First-principles data

Crystal  Case  Theory  Remark  Result
W on Hf's site near the interface of amorphous HfO2 on amorphous SiO2  0.3 Å into the amorphous HfO2 from interface 2, at a site bonded to 7 O  DFT-HSE06  one site in one model; includes a wider rearrangement of the stack; not converged with the cell's size; this method missed its lab check  E(-1/-2) − EV, with EV of amorphous HfO₂ 4.21 eV; thermodynamic transition level (-1/-2), energy below the conduction band minimum of amorphous HfO₂ 1.34 eV; E(-1/-2) − EV, with EV of amorphous SiO₂ 4.68 eV; thermodynamic transition level (-1/-2), energy below the conduction band minimum of amorphous SiO₂ 2.79 eV; E(-2/-3) − EV, with EV of amorphous HfO₂ 4.36 eV; thermodynamic transition level (-2/-3), energy below the conduction band minimum of amorphous HfO₂ 1.20 eV
H_i near the a-HfO₂/a-Al₂O₃ interface  within amorphous Al₂O₃, 1.9 Å off interface 1, attached to 1 O in charge state q = +1, to 2 Al in charge state q = -1  DFT-HSE06  one site in one model; not converged with the cell's size; this method missed its lab check  E(+1/-1) − EV, with EV of amorphous HfO₂ 3.93 eV; thermodynamic transition level (+1/-1), energy below the conduction band minimum of amorphous HfO₂ 1.62 eV; E(+1/-1) − EV, with EV of amorphous Al₂O₃ 4.01 eV; thermodynamic transition level (+1/-1), energy below the conduction band minimum of amorphous Al₂O₃ 1.42 eV